DFT results

PdMoP2 (P63/mmc), neutral P vacancy, 32-atom cell, from the pure elements
functional: PET-OMat-S (machine-learned potential)
energy of formation: 1.3 eV

tetragonal NbNi14Zn (P4/mmm), neutral H interstitial defect, relative to the pure elements, supercell of 32 atoms
functional: r2SCAN meta-GGA
energy of formation: 0.0 eV

monoclinic In2Ga2Se3Te (Cm), neutral Se antisite on the Te site, relative to the pure elements, supercell of 48 atoms
functional: rVV10
energy of formation: -0.4 eV

hexagonal ordered Ta0.6Nb0.4N (P-6m2), neutral N self-interstitial, relative to the pure elements, supercell of 40 atoms
functional: DFT (PBEsol)
energy of formation: 4.3 eV

B8PAs6Sb (Cm), neutral B vacancy (site 4 of 8), 32-atom cell, from the pure elements
functional: r²SCAN+D3(BJ)-ATM
remark: doubtful: it includes the strain energy of another functional's geometry
energy of formation: 1.6 eV

monoclinic Pd7InSb2As2 (C2/m), neutral As antisite on the Pd site (12-fold site), relative to the pure elements, supercell of 48 atoms
functional: HSE06 hybrid DFT
remark: doubtful: it includes the strain energy of another functional's geometry
energy of formation: 1.8 eV

ScPt3Ga3 (R-3), neutral Sc vacancy, 28-atom cell, from the pure elements
functional: r2SCAN meta-GGA
energy of formation: 3.2 eV

monoclinic Pt2S2SeTe (P2/m), neutral S antisite on the Te site, relative to the pure elements, supercell of 24 atoms
functional: rVV10
energy of formation: -0.3 eV

Ti4CO5 (P-1), neutral Ti vacancy (next to 2 C and 4 O), 30-atom cell, from the pure elements
functional: WC
remark: doubtful: it includes the strain energy of another functional's geometry
energy of formation: 4.5 eV

In6Ga2As7Sb (Cm), neutral As vacancy (site 5 of 7), 48-atom cell, from the pure elements
functional: mBEEF
remark: doubtful: it includes the strain energy of another functional's geometry
energy of formation: 2.7 eV

monoclinic ordered Sn0.5Si0.125Ge0.375 (Pm), neutral Ge vacancy defect (next to 1 Si and 3 Sn), relative to the pure elements, supercell of 32 atoms
functional: vdW-DF2
remark: doubtful: it includes the strain energy of another functional's geometry
energy of formation: -1.1 eV

tetragonal Pt3Cu2Al3 (P4mm), neutral Cu antisite on the Al site (next to 6 Al, 4 Cu and 2 Pt), relative to the pure elements, supercell of 32 atoms
functional: r²SCAN+SOC
remark: doubtful: it includes the strain energy of another functional's geometry
energy of formation: 0.2 eV

ScHf3Zn8 (P3m1), neutral Zn-on-Hf antisite (next to 3 Hf, 1 Sc and 12 Zn), 36-atom cell, from the pure elements
functional: r2SCAN meta-GGA
energy of formation: 0.4 eV

rhombohedral CsScS2 (R-3m), neutral S vacancy defect, relative to the pure elements, supercell of 28 atoms
functional: r²SCAN+rVV10
energy of formation: 4.8 eV

tetragonal Sr2ZnGa3Al4 (P-4m2), neutral Sr vacancy defect, relative to the pure elements, supercell of 40 atoms
functional: r2SCAN meta-GGA
energy of formation: 3.1 eV

Hg4S2SeTe (Pmm2), neutral S interstitial, 32-atom cell, from the pure elements
functional: HSE06 hybrid DFT
remark: doubtful: it includes the strain energy of another functional's geometry
energy of formation: 1.0 eV

Ba4Ga3Ge (Pmm2), neutral Ba vacancy (next to 8 Ba, 5 Ga and 2 Ge), 32-atom cell, from the pure elements
functional: r2SCAN meta-GGA
energy of formation: 2.0 eV

orthorhombic ordered Mg0.5Zn0.5O (Cmmm), neutral Zn antisite on the Mg site (site 2 of 2), relative to the pure elements, supercell of 24 atoms
functional: HSE06 hybrid DFT
remark: doubtful: it includes the strain energy of another functional's geometry
energy of formation: 2.9 eV

orthorhombic TiNiCu4Al2 (Pmmm), neutral Ni antisite on the Ti site, relative to the pure elements, supercell of 32 atoms
functional: optB86b-vdW
remark: doubtful: it includes the strain energy of another functional's geometry
energy of formation: 0.0 eV

tetragonal BeAl2Te4 (I-4), neutral Al vacancy defect (site 2 of 2), relative to the pure elements, supercell of 35 atoms
functional: r²SCAN+D3(BJ)
energy of formation: 2.8 eV

tetragonal V3Pd2 (I4/mmm), neutral O interstitial defect, relative to the pure elements, supercell of 25 atoms
functional: r²SCAN+D3(BJ)-ATM
energy of formation: -0.5 eV

cubic Fe2Pt (Fd-3m), neutral Fe antisite on the Pt site, 24-atom supercell, Pt-rich conditions
functional: MS-PBEl
remark: doubtful: it includes the strain energy of another functional's geometry
energy of formation: 1.4 eV

orthorhombic Ti3HfCN3 (Amm2), neutral N vacancy defect (next to 1 Hf and 5 Ti), relative to the pure elements, supercell of 32 atoms
functional: r2SCAN meta-GGA
energy of formation: 3.2 eV

NiAgIn4 (P4/mmm), neutral In-on-Ni antisite, 24-atom cell, from the pure elements
functional: DFT (PBEsol)
remark: doubtful: the cell, or its vacuum, may be too small for this result
energy of formation: 1.1 eV